DFT results

a Σ19(116) molybdenum grain boundary containing an interstitial oxygen impurity at site 2 was studied in r2SCAN, where its segregation energy normalised per defect equals -2.37 eV, its grain boundary energy (GBE) equals 0.91 J/m2, its excess volume equals 0.385 Å and its grain boundary specific resistivity equals 0.926 fΩ m².
Within LDA (VASP, on a learned potential's structure, grain ang: 18, relaxed ang: 13), the O-doped Ru (10-14) GB (model 2, interstitial site 2) is found to have a segregation energy normalised per defect of -2.26 eV.
Within r²SCAN (VASP, relaxed, repeats: 2x1x1, spin orbit: False), B hopping along Se(for O)-Si⁴⁺-O at a Si(001)/SiO2 interface, model B (around 27: Si-O-Si 153° and 144°) is found to have a ΔE of the hop of 1.16 eV.
Within the mean of r²SCAN and BEEF-vdW, O* on -1%-strained Ni/Ni/Cu(111) is found to have an oxygen adsorption energy (θ = 1/4 ML) of -2.44 eV, a work function shift at 1/4 ML coverage of 0.93 eV and a surface–subsurface layer swap energy with adsorbed O of 0.00 eV atom⁻¹.
Within r²SCAN (VASP, on a learned potential's structure, cutoff ev: 450, mesh ang: 32, semicore: True), a Σ3(111) grain boundary in Mo with S in hole 1 is found to have a segregation energy normalised per defect of -2.25 eV.
Within r²SCAN (VASP, on a learned potential's structure, coarse mesh), a Σ = 13 (320) boundary in copper is found to have a grain boundary energy (GBE) of 0.827 J/m2.
the Ge diffusion step along O-Si⁴⁺-O in a-SiO<sub>2</sub> (model A, site 79, θ(Si-O-Si) = 137°, 138°) was studied in HSE06 (VASP, on relaxed structures, arrangements: 2, force limit: 0.045, test path: True), where its diffusion barrier equals 0.92 eV.
the B-on-Si defect in atomic layer 3 (site 2, next to 4 Si atoms) of the Si/amorphous Ti<sub>0.50</sub>Si<sub>0.50</sub> junction, sample 16 was studied in r2SCAN, where its volume change on adding the dopant equals -13.6 Å³, its residual energy (dopant removed) equals 0.00028 eV and its absolute residual ΔV after dopant removal equals 0.13 Å³.
GaH insertion into H<sub>3</sub>Si-OH was studied in CCSD(T) (PySCF, jul-cc-pV(D+d)Z), where its E(separated reactants) − E(complex) equals 16.62 kJ/mol, its insertion barrier relative to separated reactants equals 62.26 kJ/mol and its Δ<sub>r</sub>E equals -65.66 kJ/mol.
Within HSE06 (VASP, on a learned potential's structure), O hopping along O-Si⁴⁺-O in large amorphous SiO2, model E (around 130: Si-O-Si 131° and 149°) at -2.2% strain is found to have a diffusion barrier of 3.13 eV.
Within HSE06 with spin–orbit coupling, substitutional B on Ge site 3, coordinated by 1 Ti, 2 Ge and 1 Si, in atomic layer 1 of the Si<sub>0.5</sub>Ge<sub>0.5</sub>/amorphous Ti<sub>0.33</sub>(Si,Ge)0.67 interface (sample 2) is found to have a ΔE<sub>seg</sub> (bulk reference) of 0.33 eV and an electron barrier height shift of -0.200 eV.
Within CCSD(T) at the basis limit, the insertion of GeH2 into H3C-SiH3 is found to have an insertion barrier relative to separated reactants of 73.87 kJ/mol, a Δ<sub>r</sub>E of -148.74 kJ/mol and a singlet-to-triplet excitation energy of the inserting species of 112.28 kJ/mol.
Within r2SCAN, substitutional Sn on Si site 7 (7 Ti and 1 Si neighbors) in the film of the amorphous Ti<sub>0.50</sub>Si<sub>0.50</sub>/Si contact (sample 15) is found to have a volume change on adding the dopant of 3.16 Å³, a residual energy (dopant removed) of 0.0060 eV and an absolute residual ΔV after dopant removal of 0.73 Å³.
Si(SiH<sub>3</sub>)<sub>2</sub> insertion into H<sub>3</sub>Si-SiH<sub>3</sub> was studied in CCSD(T) at the basis limit, where its insertion barrier relative to separated reactants equals 0.62 kJ/mol, its Δ<sub>r</sub>E equals -244.87 kJ/mol and its singlet-to-triplet excitation energy of the inserting species equals 46.36 kJ/mol.
Within HSE06 (Psi4), Si(NH<sub>2</sub>)(GeH<sub>3</sub>) insertion into H<sub>3</sub>Si-SH is found to have an insertion barrier relative to separated reactants of 12.03 kJ/mol.
Within r²SCAN (our DFT code, on a learned potential's structure, coarse mesh), a Σ13(320) GB in iridium with a substitutional chlorine solute at the expanded site is found to have a segregation energy normalised per defect of -3.37 eV.
Within HSE06 (VASP, free layers: 2, k points: 12, layers: 4), O on the Pt(111)-supported Ti monolayer with an interlayer of Ir (slab strained by +0.6%) is found to have an oxygen adsorption energy (θ = 1/4 ML) of -7.28 eV and a work function shift at 1/4 ML coverage of 0.48 eV.
B migration in the +1 charge state along the Si²⁺–Si³⁺–O path at the Si(110)/SiO<sub>2</sub> interface (model E, entry 42, Si–Si distance 2.34 Å, Si–O–Si angle 141°) was studied in r²SCAN (VASP, relaxed, arrangements: 3, force limit: 0.02), where its ΔE of the hop equals -0.260 eV.
silicon migration by the B–Si³⁺–O pathway (entry 25, boron in place of Si⁰, Si–Si = 2.34 Å, Si–O–Si = 140°) in model A of the interface between (001) silicon and SiO<sub>2</sub> was studied in r²SCAN (VASP, on a learned potential's structure, mesh: 3), where its ΔE of the hop equals -0.810 eV.
Within HSE06, the silicon atom jump along Si(0)-Si(II)-O at the interface between Si(110) and SiO<sub>2</sub> (model D, entry 25, with Si-Si distance 2.35 Å and Si-O-Si angle 134°) under an applied strain of -0.1% is found to have a formation energy referenced to the atom in crystalline Si of 2.59 eV, a ΔE of the hop of 0.970 eV and a diffusion barrier of 1.25 eV.
Within HSE06 (VASP, on relaxed structures), the Si⁰–Si²⁺–O diffusion pathway for hydrogen in the +1 charge state at the interface between (001) silicon and SiO<sub>2</sub> (model A, entry 20: Si–Si = 2.36 Å, Si–O–Si = 139°) is found to have a ΔE of the hop of -0.170 eV.
Mo Σ5(210) GB + 2V_Mo (loose and tight sites) was studied in r²SCAN (our DFT code, on a learned potential's structure, mesh ang: 32), where its segregation energy normalised per defect equals -2.38 eV and its grain boundary energy (GBE) equals 3.28 J/m2.
chemisorbed O on 1 ML of Mo on Rh-covered Os(0001) was studied in RPA (GPAW, k points: 12), where its E<sub>ads</sub>(O) from 1/2 to 1 ML equals -3.79 eV.
As for Si in plane 5 (site 1, with 4 Si as neighbours) at a contact of amorphous Ti0.50Si0.50 on Si, sample 11 was studied in HSE06 (VASP, unrelaxed, k points: 2), where its ΔE<sub>seg</sub> (bulk reference) equals -0.24 eV and its electron barrier height shift equals -0.747 eV.